First-principles data

clean Si(111)-2×2 with adatoms, band of the antisymmetric B-H stretch of BH3 bonded to Si (2 modes per cell) at the reacting site after the step B2H6(g) → BH3* + BH3(g) (at an adatom and the nearest rest atom (bare Si and bare Si)), simulation cell of 1.5 nm² / DFT-PBEsol (remark: the product may have lower forms) / ⟨d⟩ of the stretching bonds: 1.225 angstrom
clean Si0.25Ge0.75(001)-2×1, band of the Si-H stretch of SiH bonded to two Ge and Si (one mode per cell) at the reacting site after the step GeH4(g) → GeH3* + H* (at the two atoms of one dimer (bare Si and bare Si)), simulation cell of 2.5 nm² / r2SCAN+rVV10 (remark: the product may have lower forms) / ⟨d⟩ of the stretching bonds: 1.493 angstrom / Cartesian interatomic force constant along the bond: 16.1 eV/Å²
β-phase Si3N4 (0001) surface with areal densities of 6.0 NH2/nm² and 6.0 NH/nm², band of the Mo-C stretch of C bonded to Mo and O (the lower in wavenumber of 2 such; one mode per cell) at the reacting site after the step Mo(CO)6 → Mo(CO)5* + CO, simulation cell of 1.5 nm² / r2SCAN+rVV10 (remark: the product may have lower forms) / ⟨d⟩ of the stretching bonds: 2.012 angstrom / Cartesian interatomic force constant along the bond: 7.2 eV/Å² / relative contribution of the named vibration to the band: 72 %
H-covered Ge(001)-2×1, with its top layer of Si, band of the Si-H stretch of SiH2 bonded to two Ge (4 modes per cell) at the reacting site before the step H* + H* → H2(g) (with both atoms from the first of two neighbouring top atoms that aren't dimerised (SiH-H and SiH-H); each site atom also has an outer H), simulation cell of 2.6 nm² / rev-vdW-DF2 / ⟨d⟩ of the stretching bonds: 1.502 angstrom
AlN(10-10) with 1 ML NH2 atop surface Al and 1 ML H atop surface N (one per site), band of the symmetric N-H stretch of weakly hydrogen-bonded NH2 bonded to Al and Mo (one mode per cell) at the reacting site after the step N-H* + MoO2Cl2 → N-MoO2Cl* + HCl, simulation cell of 0.9 nm² / rev-vdW-DF2 (remark: the product may have lower forms) / ⟨d⟩ of the stretching bonds: 1.032 angstrom
α-cristobalite SiO2(101) with 4.9 single silanols per nm², band of the Si-O stretch of OH bonded to Hf and Si (mixed with the motion of the slab's own bonds; one mode per cell) at the reacting site after the step Hf-O-H* + HfCl4 → Hf-O-HfCl3* + HCl (earlier: HfCl4 binds at O-H and loses Cl as HCl, then H2O replaces the grafted group's Cl with OH, releasing HCl (three times)), 1.6 nm² cell / rev-vdW-DF2 (remark: the product may have lower forms) / ⟨d⟩ of the stretching bonds: 1.700 angstrom
hydroxylated α-Al2O3(0001), with 15.3 bridging OH per nm², band of the O-H stretch of hydrogen-bonded OH bonded to two Al (one mode per cell) at the reacting site before the step O-H* + O-HfCl3* → (O)2HfCl2* + HCl (earlier: HfCl4 binds at O-H and loses Cl as HCl), 1.4 nm² cell / DFT-PBEsol / ⟨d⟩ of the stretching bonds: 0.988 angstrom
hydroxylated (-111)-oriented monoclinic HfO2 surface with 2.3 × 10¹⁴ terminal and 2.3 × 10¹⁴ bridging OH per cm², band of the Hf-Cl stretch of Cl bonded to Hf (mixed with the skeletal bend at Hf bonded to three Cl and three O; skeletal bend at Hf bonded to Cl and six O; one mode per cell) at the reacting site after the step O-H* + HfCl4 → O-HfCl3* + HCl, simulation cell of 1.3 nm² / rev-vdW-DF2 (remark: the product may have lower forms) / ⟨d⟩ of the stretching bonds: 2.356 angstrom